DFT results

Formula & System & Functional & Remark & Result \\
\hline
SiOCH, modeled as methylated amorphous SiO$_{2}$ with 2.8 Si-CH$_{3}$ and 1.4 OH per nm² & reaction C10H23OSi* + H* → C10H24OSi at a full inhibitor layer of (dimethylamino)dimethyl(octyl)silane (bound by SiMe2(nOct)(NMe2) + H* → SiC10H23* + C2H7N; 0.7 per nm²), 1.45 nm² supercell & r2SCAN+rVV10 & this method missed its lab check on layers' densities and losses; crowded by its periodic images; from a constrained structure, not a true saddle; one patch of a glass that a learned potential made; the products lie above the transition state; the saddle may be that of another motion; the slab may have a lower form & activation energy (E$_{act}$) 5.71 eV \\
otherwise Cl-covered Si(001)-2×1 & reaction SiH2I2(g) → SiH2I* + I* (dissociative adsorption) at the two atoms of one dimer (bare Si and bare Si), 2.36 nm² cell & RPBE//r2SCAN+rVV10 & r2SCAN+rVV10 missed its lab check on barriers & E$_{a}$ (relative to the adsorbed state) 0.07 eV; transition-state energy relative to the separated reactants -0.04 eV; energy barrier of the reverse step 1.12 eV \\